PET-MAD-S 1.6+D3(BJ) (machine-learned potential) gives CsNa2CuS2 (P4mm) (remark: without LO-TO splitting) a maximum zone-center phonon frequency (no LO-TO splitting) of 377 cm^-1.